{"formula": "Au2BaO2", "sg": "I4_1/amd, No. 141", "xc": "DFT-r2SCAN", "lowest optical phonon at the zone centre (negative if imaginary) [cm⁻¹]": 26.16}
{"formula": "TiCs2Br5I", "sg": "I4mm, No. 107", "case": "biaxially strained by -1% in the (110) plane", "xc": "DFT-PBEsol", "lowest optical phonon at the zone centre (negative if imaginary) [cm⁻¹]": 28.30}
{"formula": "hexagonal FeGe", "sg": "P6/mmm, No. 191", "case": "+3% (10-10) biaxial strain, out-of-plane dimension fixed", "xc": "DFT-r2SCAN", "lowest optical phonon at the zone centre (negative if imaginary) [cm⁻¹]": 110.4}
{"formula": "Ta5V", "sg": "P4/mmm", "case": "+3% uniaxial strain along [110]", "xc": "DFT-r2SCAN", "lowest optical phonon at the zone centre (negative if imaginary) [cm⁻¹]": 52.05}
{"formula": "Hg3CdSe2Te2", "sg": "R3m", "xc": "DFT-PBEsol", "lowest optical phonon at the zone centre (negative if imaginary) [cm⁻¹]": 16.99}
{"formula": "Ba2CoAl", "sg": "R3m", "xc": "PET-OMat-S (machine-learned potential)", "lowest optical phonon at the zone centre (negative if imaginary) [cm⁻¹]": 41.80}
{"formula": "LiAg2Si", "sg": "Fm-3m", "xc": "rev-vdW-DF2", "lowest optical phonon at the zone centre (negative if imaginary) [cm⁻¹]": 96.02}
{"formula": "AgSi2P3", "sg": "Imm2, No. 44", "xc": "DFT-r2SCAN", "lowest optical phonon at the zone centre (negative if imaginary) [cm⁻¹]": 54.77}
{"formula": "SnCdO3", "sg": "P2_1/m, No. 11", "xc": "WC", "lowest optical phonon at the zone centre (negative if imaginary) [cm⁻¹]": 52.06}
{"formula": "IrMnSrP2", "sg": "I-4m2, No. 119", "xc": "DFT-HSE06", "lowest optical phonon at the zone centre (negative if imaginary) [cm⁻¹]": 98.26}
{"formula": "CuO", "sg": "F-43m, No. 216", "case": "uniaxial strain ε = -2.4% along [110]", "xc": "MACE-MPA-0 (machine-learned potential)", "lowest optical phonon at the zone centre (negative if imaginary) [cm⁻¹]": 287.3}
{"formula": "BaSe3", "sg": "Cmcm, No. 63", "xc": "DFT-PBEsol", "lowest optical phonon at the zone centre (negative if imaginary) [cm⁻¹]": 42.54}
{"formula": "PtSn2S3Se3", "sg": "Cm, No. 8", "case": "biaxially strained by +1% in the (001) plane", "xc": "rVV10", "lowest optical phonon at the zone centre (negative if imaginary) [cm⁻¹]": 52.87}
{"formula": "Pt2Ti2Ca", "sg": "I4/mmm, No. 139", "case": "in the unit cell of CaZr2Pt2", "xc": "PET-OMat-S (machine-learned potential)", "lowest optical phonon at the zone centre (negative if imaginary) [cm⁻¹]": 92.98}
{"formula": "A15 Nb3Sn", "sg": "Pm-3n", "case": "+2% uniaxial strain along [111]", "xc": "DFT-r2SCAN", "lowest optical phonon at the zone centre (negative if imaginary) [cm⁻¹]": 88.74}
{"formula": "Zr2Hf2P", "sg": "P-3m1, No. 164", "xc": "DFT-HSE06", "lowest optical phonon at the zone centre (negative if imaginary) [cm⁻¹]": 75.31}